DFT results

Crystal & Space group & Functional & abs. cross section per particle volume (small sphere in water, 400–700 nm) [μm²/μm³] & abs. cross section per particle volume (small sphere in water, 700–1350 nm) [μm²/μm³] \\
\hline
monoclinic Zn$_2$Mg$_3$Sr$_4$ & C2/m, monoclinic & DFT-r2SCAN & 36 & 4.8 \\
AgInBi & Immm & r2SCAN+rVV10 & 11 & 2.5 \\